According to SG4, LaY₃Ag₂ (P4/mmm) has a computed band gap of 0.00 eV.
According to r²SCAN, Ca₂AuCu (P4/mmm) has a phonon-limited resistivity at 300 K of 12.7 μΩ cm.
At the optB88-vdW level, Ba₃Cr₂S₆ (I4/mmm) shows a magnetic moment of 0.54 μB per atom.
According to MN15-L, SrNbOsGa (F4̄3m) has an electron effective mass of 0.14 electron masses.
According to DFT-LDA, SiSn (Pmma) (at 4 GPa) has a computed band gap of 0.00 eV.
According to PET-OMat-S (machine-learned potential), Zr₂WIn (P4/mmm) has a bulk modulus of 115 GPa.
According to GGA-PBEsol, Sc₂MnNbO₇ (Cm) has a formation energy of -2.84 eV per atom.
At the r2SCAN+D3(BJ) level, HfZrTi2S8 (P3m1) (-3% uniaxial strain along [11-20]) shows a lattice constant a of 3.527 Å, a lattice constant c of 23.18 Å, a density of 4.214 g/cm³, a mean distance to the nearest neighbour of 2.469 Å, a shortest distance from S to its first shell of neighbours of 2.426 Å and a longest distance from S to its first shell of neighbours of 2.540 Å.
At the AM05 level, Mg5ZnO6 (P-4m2) shows a computed smallest direct gap of 2.576 eV.
At the PET-OMat-S (machine-learned potential) level, FeSb₂ (I4/mcm) shows a formation energy of 0.15 eV per atom. Measurements on FeSb2 (Pnnm) find a formation enthalpy of -15.1 kJ/mol (298 K).
At the HSE level, MgGa₂Te₄ (P4̄2m) shows a volume of 32.5 Å³ per atom.
According to HSE, In₂H₂O₂SeS (Pm) has a computed band gap of 1.99 eV.